With MS1, we obtain for RuCu2Al3 [P4/mmm] a volume per atom of 13.1 Å³ per atom.